Computed values

The (Si_In–V_O) defect complex in bixbyite In2O3 [Ia-3] (q = +3, point group C1) was studied in HSE06 at r²SCAN's lattice, where its mean distance from Si to 4 O neighbours (for the defect's Si) equals 1.673 Å.